Simulation summary

Within PBEsol, interstitial hydrogen in an a-SiO2 stack contacted on both sides by TiN(001) electrodes, with an O excess of 1.7 nm⁻² (2.0 Å from the terminating plane of the electrode at interface 1, density per area 8.6×10¹³ cm⁻²) (remark: one site in one model) is found to have an electron transfer to the electrode from the defect (QTAIM/Bader), number of electrons of -0.63 and a Bader charge of the H atom of -0.63 e. substitutional H on the O site in a W(110)/monoclinic HfO2(010)/W(110) stack with 5.6 excess O atoms per nm² (site coordinated to 2 Hf and 2 W, 1.8 Å from the electrode's surface plane at interface 1, 9.4×10¹³ cm⁻²) was studied in r2SCAN (remark: one site in one model), where its electron transfer to the electrode from the defect (QTAIM/Bader), number of electrons equals 0.78, its shortest bond distance from the H atom, to a neighboring W equals 1.87 angstrom and its Bader charge of the H atom equals -0.59 e. Within r2SCAN, the O vacancy in Mo(110)/a-Al2O3/Mo(110) with Δn_O = +6.2 nm⁻² (3-fold Al-coordinated site in a-Al2O3, 6.0 Å from the electrode's outermost plane at interface 1, 8.9×10¹³ cm⁻²) (remark: one site in one model; unstable Bader basins) is found to have an electron transfer to the electrode from the defect (QTAIM/Bader), number of electrons of 0.97. Within PBEsol, TiN(001)/m-HfO2(010)/TiN(001) stack with 3.7 excess O nm⁻² and an interstitial O (1.7 Å from the terminating plane of the electrode at interface 1, density per area 9.4×10¹³ cm⁻²) (remark: one site in one model) is found to have an electron transfer to the electrode from the defect (QTAIM/Bader), number of electrons of -0.96 and a Bader charge of the O atom of -1.14 e. interstitial O in a stack of orthorhombic Hf0.5Zr0.5O2 between TiN(111) electrodes (1.4 Å from the terminating plane of the electrode at interface 1, density per area 6.3×10¹³ cm⁻²) was studied in LAK (remark: one site in one model), where its electron transfer to the electrode from the defect (QTAIM/Bader), number of electrons equals -0.81 and its Bader charge of the O atom equals -1.46 e. V_O in Ru(0001)/a-Al2O3/Ru(0001) (3-fold Al-coordinated site in a-Al2O3, 7.1 Å from the electrode's outermost plane at interface 1, 10.5×10¹³ cm⁻²) was studied in LAK (remark: one site in one model), where its electron transfer to the electrode from the defect (QTAIM/Bader), number of electrons equals 1.18. interstitial O in a stack of amorphous HfO2 and amorphous SiO2 between TiN(001) electrodes with 1.7 more O per nm² (2.0 Å from the electrode's outer plane at interface 2 (with the amorphous SiO2), 8.6×10¹³ per cm²) was studied in LAK (remark: one site in one model), where its electron transfer to the electrode from the defect (QTAIM/Bader), number of electrons equals -0.88 and its Bader charge of the O atom equals -1.21 e. Mg-for-Zr substitution in a monoclinic ZrO2(010) stack with TiN(001) electrodes on both sides and 5.5 extra O per nm² (in monoclinic ZrO2, 3.2 Å from the outermost electrode layer at interface 1, site with 7 O nearest neighbours, areal density 9.2×10¹³ cm⁻²) was studied in HSE06 (remark: one site in one model), where its electron transfer to the electrode from the defect (QTAIM/Bader), number of electrons equals -0.90 and its Bader charge of the Mg atom equals 1.76 e.